At the PBE0-D3(BJ)//ωB97X-D3(BJ) level, the gas-phase dissociative electron attachment e⁻ + GaH(NMe2)2 → Ga(NMe2)2⁻ + H (remark: not checked against measurements) shows a 0 K thermochemical threshold energy of 1.78 eV.
According to LAK on r2SCAN geometries, an In atom (bonded to 6 O; 3.01 Å from the defect) at interstitial H (charge -1; as H on metal; nearest metals Zn at 1.6 Å, Ga at 1.9 Å, Zn at 2.3 Å, Ga at 2.8 Å and Ga at 3.0 Å) in amorphous 2:3:1 indium-gallium-zinc oxide (remark: such values missed their lab check, which had only other elements; a learned potential made the glass; usually not the lowest form at this charge) has a ¹¹⁵In quadrupole coupling C_Q (eQV_zz/h) of 114 MHz.
At the B2GP-PLYP-D3(BJ)//ωB97X-D3(BJ) level, electron-impact ion-pair formation from gas-phase WF4(NH2) giving WF3(NH2)⁺ and F⁻ (remark: not checked against measurements) shows a 0 K thermochemical threshold energy of 9.67 eV.
At the HSE06 on r2SCAN geometries level, an O atom (bonded to 1 In, 1 Ga and 1 Zn; 3.69 Å from the defect) at interstitial H (charge -1; as H on metal; nearest metals In at 1.8 Å, In at 2.9 Å, Zn at 3.3 Å, In at 3.4 Å and Zn at 3.5 Å) in amorphous InGaZnO4 of low density (5.24 g/cm³) (remark: such values missed their lab check; a learned potential made the glass; usually not the lowest form at this charge) shows a ¹⁷O quadrupolar coupling constant C_Q of 4.65 MHz.
According to optB88-vdW//rev-vdW-DF2, CH3C(C)CH on Mo(110) (remark: the same calculation in rev-vdW-DF2 missed its lab check) has a ΔE_form (ref. CH4(g) and H2(g)) of 2.57 eV.
At the transition-state theory on HSE06-D3(BJ)//r2SCAN+rVV10 level, the reaction [C4H9S]* + MoCl5 → Cl* + [C4H9S]MoCl4 at a full inhibitor layer of butanethiol (bound by BuSH → C4H9S* + H*; 0.8 per nm²) on bare amorphous HfO2 (1.19 nm² cell, gas at 10 Pa) (remark: not checked against measurements; one patch of a glass that a learned potential made; with estimated vibrations) shows a log10 of the net rate per site in s⁻¹ at 250 °C, ignoring competing reactions of -1.0, a log10 of the net rate per site in s⁻¹ at 400 °C, ignoring competing reactions of 2.8 and a log10 of the net rate per site in s⁻¹ at 550 °C, ignoring competing reactions of 4.0.
At the r2SCAN-D4/SMD//B3LYP-D4 level, Si–N bond cleavage by HF together with H3O⁺ in the silicon nitride cluster model Si(OH)3-NH2 in aqueous solution (extra explicit H2O: 3, etchant: 1 mol/L, preassociated, mechanism: associative) (remark: this method missed its lab check) shows a ΔG_RC relative to isolated reactants (T = 25 °C) of -25.4 kJ/mol, a Gibbs free energy difference ΔG at 25 °C of transition state 1 (Si-F formation accompanied by H transfer) with respect to the sum of the isolated reactants of -14.3 kJ/mol, a ΔG(INT) vs. separated reactants (adduct, 25 °C) of -60.7 kJ/mol, a G(TS2) − G(separated reactants) for Si–N bond breaking with H transfer at 25 °C of -33.8 kJ/mol and a Gibbs free energy of the product complex relative to the separated reactants at 25 °C of -106.5 kJ/mol.
At the ωB97M-V//ωB97X-D3(BJ) level, the HfCl2Br⁺ + Cl dissociation pathway of isolated HfCl3Br⁺ (remark: not checked against measurements) shows a dissociation energy at 0 K of 2.06 eV.
At the B2GP-PLYP-D3(BJ)//ωB97X-D3(BJ) level, the gas-phase ion-pair formation e⁻ + WF5Cl → WF5⁺ + Cl⁻ + e⁻ (remark: not checked against measurements) shows a 0 K thermochemical threshold energy of 8.81 eV.
According to PBEsol on HSE06 geometries, an O substitutional on As adjacent to a vacant Ga site in gallium arsenide (charge -1, spin 1/2, about Cs symmetry, nucleus: As with 4 Ga at 2.45 to 2.47 Å, 4.16 Å from the atom with the most spin, mean of 2 alike, the higher in isotropic coupling's size of 2 such) (remark: the isotropic part lacks core polarization; in a test radical the isotropic part was over 25% off the all-electron value) has an isotropic part of the ⁷⁵As hyperfine interaction of 9.25 MHz and an axial hyperfine interaction parameter b for ⁷⁵As (where A∥ = a + 2b) of 10.3 MHz.
At the r2SCAN on r2SCAN+rVV10 geometries level, 2H-MoSe2 (P63/mmc) substitutionally doped with tantalum to 6.7×10²⁰ cm⁻³ (4.17% of the molybdenum sites) (layered bulk, periodic dopants (q = 0), undoped r2SCAN+rVV10 cell, w/o SOC) (remark: the same calculation in HSE06 missed its lab check) shows a rigid-band optical effective mass of the undoped host along the c axis at the same hole density of 1.31 m_0 and a rigid-band in-plane (⊥ c) optical effective mass of the undoped host at the same hole density of 0.895 m_0.
According to HSE06, interstitial O near the a-HfO2/a-InGaZn4O7 interface (depth 1.2 Å from interface 1 into amorphous HfO2, bonded to 2 O (charge +2), to 2 Hf + 1 Zn (charge -2), E_F at VBM(a-InGaZn4O7), relative to gas-phase O2 molecules) (remark: one site in one model; not checked against measurements) has a formation energy (q = +1) of 0.08 eV.